| Compound | Case | Theory | Remark | Result |
|---|---|---|---|---|
| native oxide of tungsten, modeled as amorphous WO3 with 4.1 OH per nm² | tricarbonyl(trimethylenemethane)ruthenium adsorbed, lateral cell area: 1.46 nm² | transition-state theory on ωB97M-V//r2SCAN+rVV10 | not checked against measurements; one patch of a glass that a learned potential made | Arrhenius activation energy Ea,des for desorption of the intact molecule, T = 250 °C 0.63 eV; log10 k_des (k_des in s⁻¹) for desorption of the intact molecule at 150 °C 9.7; log10 k_des (k_des in s⁻¹) for desorption of the intact molecule at 250 °C 11.1; log10 k_des (k_des in s⁻¹) for desorption of the intact molecule at 350 °C 12.1; log10 k_des (k_des in s⁻¹) for desorption of the intact molecule at 450 °C 12.7 |
| pristine W(110) | MoOF4 adsorbed on a full inhibitor layer of butanethiol (bound by BuSH → C4H9* + S* + ½ H2; 2.7 per nm²), less one molecule per cell,, lateral cell area: 1.48 nm² | transition-state theory on rev-vdW-DF2//r2SCAN+rVV10 | not checked against measurements; with estimated vibrations | Arrhenius activation energy Ea,des for desorption of the intact molecule, T = 400 °C 3.39 eV; log10 k_des (k_des in s⁻¹) for desorption of the intact molecule at 250 °C -14.2; log10 k_des (k_des in s⁻¹) for desorption of the intact molecule at 400 °C -6.9; log10 k_des (k_des in s⁻¹) for desorption of the intact molecule at 550 °C -2.3 |
| SiOCH model surface of methylated a-SiO2 (2.8 Si-CH3/nm², 1.4 OH/nm²) | RuO4 adsorbed on a full inhibitor layer of butylphosphonic acid (bound by BuPO3H2 + OH* → PC4H10O3* + H2O; 0.7 per nm²), lateral cell area: 1.45 nm² | transition-state theory on HSE06-D3(BJ)//r2SCAN+rVV10 | not checked against measurements; one patch of a glass that a learned potential made; the slab may have a lower form; with estimated vibrations | Arrhenius activation energy Ea,des for desorption of the intact molecule, T = 250 °C 0.36 eV; log10 k_des (k_des in s⁻¹) for desorption of the intact molecule at 150 °C 11.1; log10 k_des (k_des in s⁻¹) for desorption of the intact molecule at 250 °C 11.9; log10 k_des (k_des in s⁻¹) for desorption of the intact molecule at 350 °C 12.4 |
| amorphous Al2O3 with 7.2 OH per nm² | HfCl4 adsorbed on a full inhibitor layer of (dimethylamino)trimethylsilane (bound by SiMe3(NMe2) + H* → SiC3H9* + C2H7N; 2.7 per nm²), 1.11 nm² cell | transition-state theory on r2SCAN+rVV10 | not checked against measurements; one patch of a glass that a learned potential made; the slab has a lower form; with estimated vibrations | Arrhenius activation energy Ea,des for desorption of the intact molecule, T = 250 °C 0.77 eV; log10 of the prefactor of molecular desorption in s⁻¹ at 250 °C 18.6; log10 k_des (k_des in s⁻¹) for desorption of the intact molecule at 150 °C 9.4; log10 k_des (k_des in s⁻¹) for desorption of the intact molecule at 250 °C 11.2; log10 k_des (k_des in s⁻¹) for desorption of the intact molecule at 350 °C 12.4 |
| pristine Ru(0001) | bis(ethylcyclopentadienyl)ruthenium adsorbed on a full inhibitor layer of trimethoxy(propyl)silane (bound by Si(nPr)(OMe)3 → SiC6H15O3* + ½ H2; 1.9 per nm²), less one molecule per cell,, lateral cell area: 1.57 nm² | transition-state theory on rev-vdW-DF2//r2SCAN+rVV10 | not checked against measurements; with estimated vibrations | Arrhenius activation energy Ea,des for desorption of the intact molecule, T = 250 °C 1.13 eV; log10 k_des (k_des in s⁻¹) for desorption of the intact molecule at 150 °C 5.0; log10 k_des (k_des in s⁻¹) for desorption of the intact molecule at 250 °C 7.6; log10 k_des (k_des in s⁻¹) for desorption of the intact molecule at 350 °C 9.3 |
| amorphous HfO2 surface bearing 6.7 OH groups per nm² | diethyl sulfide adsorbed, lateral cell area: 1.19 nm² | transition-state theory on r2SCAN+rVV10 | not checked against measurements; one patch of a glass that a learned potential made | Arrhenius activation energy Ea,des for desorption of the intact molecule, T = 250 °C 1.09 eV; log10 of the prefactor of molecular desorption in s⁻¹ at 250 °C 16.9; log10 k_des (k_des in s⁻¹) for desorption of the intact molecule at 150 °C 3.9; log10 k_des (k_des in s⁻¹) for desorption of the intact molecule at 250 °C 6.4; log10 k_des (k_des in s⁻¹) for desorption of the intact molecule at 350 °C 8.0; log10 k_des (k_des in s⁻¹) for desorption of the intact molecule at 450 °C 9.2 |
| NH2/NH-terminated amorphous Si3N4 (4.3 NH2/nm², 4.3 NH/nm²) | RuO4 adsorbed on a full inhibitor layer of methanesulfonic acid (bound by MeSO3H + NH2* → CH3SO3* + NH3; 3.4 per nm²), less one molecule per cell,, lateral cell area: 1.16 nm² | transition-state theory on optB88-vdW//r2SCAN+rVV10 | not checked against measurements; one patch of a glass that a learned potential made; the slab has a lower form; with estimated vibrations | Arrhenius activation energy Ea,des for desorption of the intact molecule, T = 250 °C 0.68 eV; log10 k_des (k_des in s⁻¹) for desorption of the intact molecule at 150 °C 7.3; log10 k_des (k_des in s⁻¹) for desorption of the intact molecule at 250 °C 8.9; log10 k_des (k_des in s⁻¹) for desorption of the intact molecule at 350 °C 9.9 |
| bare Cu(111) | MoCl5 adsorbed on a full inhibitor layer of acetic acid (bound by AcOH → C2H3O2* + ½ H2; 6.7 per nm²), less one molecule per cell,, 1.48 nm² cell | transition-state theory on optB88-vdW//r2SCAN+rVV10 | not checked against measurements; it binds more strongly between the inhibitors; the adsorbed precursor is ionized, so this holds only at about one per cell; with estimated vibrations | Arrhenius activation energy Ea,des for desorption of the intact molecule, T = 400 °C 1.21 eV; log10 k_des (k_des in s⁻¹) for desorption of the intact molecule at 250 °C 5.2; log10 k_des (k_des in s⁻¹) for desorption of the intact molecule at 400 °C 7.8; log10 k_des (k_des in s⁻¹) for desorption of the intact molecule at 550 °C 9.4 |
| pristine Co(0001) | bis(cyclopentadienyl)cobalt adsorbed on a full inhibitor layer of aniline (bound by aniline → C6H6N* + ½ H2; 2.0 per nm²), less one molecule per cell,, lateral cell area: 1.47 nm² | transition-state theory on r2SCAN+rVV10 | not checked against measurements; with estimated vibrations | Arrhenius activation energy Ea,des for desorption of the intact molecule, T = 250 °C 0.91 eV; log10 of the prefactor of molecular desorption in s⁻¹ at 250 °C 16.5; log10 k_des (k_des in s⁻¹) for desorption of the intact molecule at 150 °C 5.6; log10 k_des (k_des in s⁻¹) for desorption of the intact molecule at 250 °C 7.7; log10 k_des (k_des in s⁻¹) for desorption of the intact molecule at 350 °C 9.1 |
| pristine Mo(110) | bis(ethylcyclopentadienyl)ruthenium adsorbed, lateral cell area: 1.12 nm² | transition-state theory on optB88-vdW//r2SCAN+rVV10 | not checked against measurements; the adsorbed molecule has a nearly broken bond | Arrhenius activation energy Ea,des for desorption of the intact molecule, T = 250 °C 2.97 eV; log10 k_des (k_des in s⁻¹) for desorption of the intact molecule at 150 °C -16.6; log10 k_des (k_des in s⁻¹) for desorption of the intact molecule at 250 °C -9.8; log10 k_des (k_des in s⁻¹) for desorption of the intact molecule at 350 °C -5.2; log10 k_des (k_des in s⁻¹) for desorption of the intact molecule at 450 °C -2.0 |
| bare C54-TiSi2(001) | MoO2Cl2 adsorbed on a full inhibitor layer of acetylacetone (enol) (bound by Hacac → C5H7O2* + H*; 2.6 per nm²), 1.57 nm² cell | transition-state theory on rev-vdW-DF2//r2SCAN+rVV10 | not checked against measurements; the adsorbed precursor is ionized, so this holds only at about one per cell; the slab has a lower form; with estimated vibrations | Arrhenius activation energy Ea,des for desorption of the intact molecule, T = 400 °C 0.73 eV; log10 k_des (k_des in s⁻¹) for desorption of the intact molecule at 250 °C 9.3; log10 k_des (k_des in s⁻¹) for desorption of the intact molecule at 400 °C 10.9; log10 k_des (k_des in s⁻¹) for desorption of the intact molecule at 550 °C 11.9 |
| bare Ge(100), with buckled dimers (p(2×2)) | SiCl4 adsorbed, 1.28 nm² cell | transition-state theory on HSE06-D3(BJ)//r2SCAN+rVV10 | not checked against measurements | Arrhenius activation energy Ea,des for desorption of the intact molecule, T = 250 °C 0.52 eV; log10 k_des (k_des in s⁻¹) for desorption of the intact molecule at 150 °C 9.3; log10 k_des (k_des in s⁻¹) for desorption of the intact molecule at 250 °C 10.5; log10 k_des (k_des in s⁻¹) for desorption of the intact molecule at 350 °C 11.3; log10 k_des (k_des in s⁻¹) for desorption of the intact molecule at 450 °C 11.9 |
| pristine TiN(100) | bis(cyclopentadienyl)ruthenium adsorbed on a full inhibitor layer of pyridine (bound by pyridine → C5H4N* + ½ H2; 4.5 per nm²), less one molecule per cell,, lateral cell area: 1.78 nm² | transition-state theory on r2SCAN+rVV10 | not checked against measurements; with estimated vibrations | Arrhenius activation energy Ea,des for desorption of the intact molecule, T = 250 °C 0.49 eV; log10 of the prefactor of molecular desorption in s⁻¹ at 250 °C 16.3; log10 k_des (k_des in s⁻¹) for desorption of the intact molecule at 150 °C 10.5; log10 k_des (k_des in s⁻¹) for desorption of the intact molecule at 250 °C 11.6; log10 k_des (k_des in s⁻¹) for desorption of the intact molecule at 350 °C 12.4 |
| m-ZrO2(-111) hydroxylated with 4.5 bridging OH nm⁻² | dicarbonyl(methylcyclopentadienyl)(nitrosyl)molybdenum adsorbed, lateral cell area: 1.33 nm² | transition-state theory on HSE06-D3(BJ)//r2SCAN+rVV10 | not checked against measurements | Arrhenius activation energy Ea,des for desorption of the intact molecule, T = 250 °C 1.11 eV; log10 k_des (k_des in s⁻¹) for desorption of the intact molecule at 150 °C 5.7; log10 k_des (k_des in s⁻¹) for desorption of the intact molecule at 250 °C 8.2; log10 k_des (k_des in s⁻¹) for desorption of the intact molecule at 350 °C 9.9; log10 k_des (k_des in s⁻¹) for desorption of the intact molecule at 450 °C 11.1 |